Simulation summary

[r²SCAN+rVV10] lanthanum copper oxysulfide (space group #129): magnetic moment = 0.00 μB/atom